{"formula": "amorphous InGaZnO4 of low density (4.75 g/cm³)", "case": "In atom (with a share of the trapped electrons; neighbours O at 2.14, 2.20 and 2.38 Å; nearest metal Zn at 2.75 Å; 3.74 Å from the defect) at an O vacancy holding one H (charge -1; as H on metal; the missing O was bonded to 2 In and 1 Ga; nearest metals Ga at 1.7 Å, In at 1.9 Å, Ga at 3.3 Å, Zn at 3.6 Å and In at 3.7 Å)", "xc": "HSE06 on r2SCAN geometries", "remark": "such values missed their lab check, which had only other elements; a learned potential made the glass; it may ionize in a larger cell; metals trap two of the electrons, and in HSE06 such forms are almost never as stable as charge +1", "quadrupole coupling C_Q of ¹¹⁵In [MHz]": 266, "field-gradient asymmetry η": 0.70}